Simulation summary

Within r2SCAN on HSE06 geometries, magnesium-site silver in rock-salt magnesium monoxide (charge 0, spin 1/2, about D4h symmetry, nucleus: Mg with 6 O at 2.08 to 2.10 Å, 4.22 Å from the atom with the most spin, mean of 2 alike) is found to have a quadrupole coupling eQVzz/h of ²⁵Mg of 0.70 MHz and a net spin on the atom (in its Voronoi cell) of 0.009 electrons.